Calculated properties

- In4Al2P3As3 (#156), Pb-for-Al substitution (PbAl) (site 1 of 2), 1 out of 8: PBEsol+D3 (remark: doubtful: the moment doesn't fit the electron count, so bands are partly filled on this k-mesh) computed E_gap (HOMO-LUMO) 0.000 eV
- barium platinum antimonide (BaPt2Sb2) (#12), (110) slab, 4.8 Å slab: LDA (remark: doubtful: it includes the strain energy of another functional's geometry) surface formation energy 0.86 J/m2
- Ta2InSe2S2 (100) (#44), 8.5 Å slab: HSE06 density of electronic states g(E) within roughly 0.2 eV on either side of the Fermi level 0.259 states/eV per atom
- BaGaAlTe4 (P4/nbm), (100) surface, 4.2 Å film: LDA electron affinity χ 3.53 eV
- ScHf2Al3 (Imma): r2SCAN density of electronic states g(E) within roughly 0.4 eV on either side of the Fermi level 0.695 states/eV per atom
- EuFCl (100) (#129), 10.1 Å slab: HSEsol ionization potential (IP) 3.56 eV
- Na3LaCl6 (R-3), (11-20) surface, 7.0 Å film: PBEsol surface formation energy 0.15 J/m2
- intermetallic Mg5Bi, (10-10)-cut slab, thickness ≈ 8 Å, indexed as {11-20} in the underlying hexagonal cell, In substituted for the outermost Mg: LDA WF 4.03 eV
- intermetallic VCrFe10Pd4 (#65): PBEsol (remark: doubtful) computed band gap 0.00 eV
- TiRh5Zn2 (I4/mmm): MACE-MPA-0 (machine-learned potential) lowest zone-center optical phonon frequency (negative if imaginary) 111.6 cm-1
- intermetallic V3RuRh4 (#38), neutral missing vanadium atom (Va_V) (site 1 of 3), 32-site supercell: r2SCAN density of electronic states g(E) within roughly 0.4 eV on either side of the Fermi level 0.830 states/eV per atom, spin polarisation near the Fermi level 11.92 %, total spin magnetic moment of the cell 8.738 μ_B, max. atomic spin moment ms 1.320 μ_B
- tin germanide (SnGe11) (#21): r2SCAN cell length a 5.752 Å, lattice parameter b 17.25 Å, lattice constant c 5.755 Å
- intermetallic FePdNi4 (100) (#12), 15.1 Å slab: r2SCAN WF 4.40 eV
- K2H6CoP2O8 (#12), S-for-O substitution (SO) (2-fold site), 1 out of 16: r²SCAN+rVV10 ΔE_sub 2.78 eV
- intermetallic Y2ScIn2 (100) (#127), 7.8 Å slab: BEEF-vdW WF 3.53 eV
- BaAu2SiSe4 (#23): r2SCAN average electron effective mass 0.28 m_e
- intermetallic Sr2Rh2Ga3 (#12), Co-for-Rh substitution (CoRh), 1 out of 8: PBEsol (remark: doubtful: the cells may differ in a second way, such as a distortion that only some of them made, so their differences needn't come from the stated change) density of electronic states g(E) within roughly 0.4 eV on either side of the Fermi level 0.466 states/eV per atom
- hafnium chromium nitride (Hf4CrN3) (#194), C-for-N substitution (CN) (site 2 of 2), 16.7% C doping: r2SCAN density of electronic states g(E) within roughly 0.4 eV on either side of the Fermi level 0.334 states/eV per atom, spin polarisation near the Fermi level 27.91 %, max. atomic spin moment ms 2.973 μ_B
- Sr2Au2PAs (P-6m2), neutral Li interstitial, 24-atom cell: r2SCAN computed E_gap (HOMO-LUMO) 0.000 eV
- La2RuN3 (Immm), neutral N vacancy (next to 2 Ru), 30-atom cell, from the pure elements: r²SCAN+SOC (remark: doubtful: it includes the strain energy of another functional's geometry) defect formation enthalpy ΔHf 1.43 eV
- SiSn (100) (#53), H-passivated thin film, t = 8.3 Å: r2SCAN electron affinity χ 3.70 eV
- Ba3Au2Zn2P4 (P-3m1), neutral Ba vacancy (next to 6 Au and 6 P), 33-atom cell: HSE06 density of electronic states g(E) within roughly 0.4 eV on either side of the Fermi level 0.092 states/eV per atom
- Rb2TeO2F4 (101) (#87), 15.3 Å slab: HISS+SOC computed direct band gap 6.430 eV
- intermetallic Y2Ir3Ga (10-10) (#194), 14.2 Å slab: HSE06 density of electronic states g(E) within roughly 0.2 eV on either side of the Fermi level 0.465 states/eV per atom